Computed values

Calculations on orthorhombic Au2Pd3Fe (Cmmm) with r2SCAN yield a 3d orbital population per Fe atom (occupied states) of 6.3, an occupied Fe 3d band center relative to the Fermi level of -4.04 eV, a 4d orbital population per Pd atom (occupied states) of 9.4, an occupied Pd 4d band center relative to the Fermi level of -2.75 eV, a 5d orbital population per Au atom (occupied states) of 9.7 and an occupied Au 5d band center relative to the Fermi level of -4.18 eV.
Calculations on orthorhombic Sn2Pd3Sc (Cmmm) with r2SCAN yield an imaginary dielectric function ε2 (interband only) at 3 eV of 11 and an imaginary dielectric function ε2 (interband only) at 5 eV of 11.
Calculations on tetragonal PtNiCo2 (I-4m2) with r2SCAN yield a Re(ε) at 633 nm of -8.7 and an imaginary permittivity ε″ at 633 nm of 25.
With r2SCAN, we obtain for tetragonal AuPtMg2 (P4/mmm) a V/N of 16 Å3/atom.